formula & case & functional & remark & saddle-point energy relative to the separated-reactant asymptote [eV] & E$_{a}$,rev (from adsorbed products) [eV] \\
\hline
amorphous SiO$_{2}$ surface with 1.4 free OH/nm² & etch step (*O)3Si(OH) + HF(g) + H2O(g) → (*O)2SiF(OH) + *OH + H2O(g) (HF breaking the Si-O back bond, with H2O as the proton's relay), reaction site: Si, initial bonds to O: 1.62, 1.63, 1.65 and 1.66 Å, bond broken: 1.66 Å, cell area: 1.45 nm² & r²SCAN+rVV10 & this method missed its lab check on barriers; one patch of a glass that a learned potential made; one site of one small amorphous model; the surface is metastable, as it has a lower form & -0.78 & 2.01 \\